Calculated properties

| Compound | Symmetry | Case | Theory | Remark | Result |
|---|---|---|---|---|---|
| monoclinic hafnium(IV) oxide | P2₁/c | Hg replacing Hf, charge -3, spin 1/2, about C1 symmetry, nucleus: O with 2 Hf at 1.93 to 2.02 Å and 1 Hg at 2.31 Å, 2.31 Å from the atom with the most spin | PBEsol on HSE06 geometries | this charge is never the stable one | ¹⁷O isotropic hyperfine coupling constant -68.8 MHz; anisotropic ¹⁷O hyperfine coupling constant b (A∥ = a + 2b) -6.24 MHz; ¹⁷O quadrupole coupling constant -1.03 MHz; Voronoi spin population of the atom 0.056 electrons |
| alpha-Al2O3 | R-3c | C on Al's site next to Ga on Al's site, charge 0, spin 1/2, about C1 symmetry, nucleus: O with 1 C at 1.39 Å and 3 Al at 1.97 to 2.18 Å, 1.39 Å from the atom with the most spin | r²SCAN on HSE06 geometries | this charge is never the stable one; in a test radical the isotropic part was over 25% off the all-electron value | ¹⁷O isotropic hyperfine coupling constant -21.6 MHz; anisotropic ¹⁷O hyperfine coupling constant b (A∥ = a + 2b) -13.7 MHz |
| beta-gallium sesquioxide | - | Ti replacing Ga, charge 0, spin 1/2, on the Ga site with 6 O at a mean 2.00 Å, about Cs symmetry, nucleus: O with 3 Ga at 1.86 to 2.05 Å and 1 Ti at 2.14 Å, 2.14 Å from the atom with the most spin, mean of 2 alike | DD-PBE0 on HSE06 geometries | - | ¹⁷O isotropic hyperfine coupling constant 1.80 MHz; anisotropic ¹⁷O hyperfine coupling constant b (A∥ = a + 2b) -1.18 MHz; ¹⁷O quadrupole coupling constant -2.88 MHz; Voronoi spin population of the atom 0.016 electrons |
| tetragonal germanium(IV) oxide | - | Hg replacing Ge, charge +1, spin 1/2, about D2h symmetry, nucleus: O with 2 Ge at 1.83 Å and 1 Hg at 2.08 Å, 2.08 Å from the atom with the most spin, mean of 2 alike | HSE06 | - | ¹⁷O isotropic hyperfine coupling constant -89.1 MHz; anisotropic ¹⁷O hyperfine coupling constant b (A∥ = a + 2b) -39.8 MHz; ¹⁷O quadrupole coupling constant 9.38 MHz; asymmetry parameter of the electric-field-gradient (EFG) tensor 0.33; Voronoi spin population of the atom 0.229 electrons; local s-channel spin population (PAW-sphere projection) 0.012 electrons |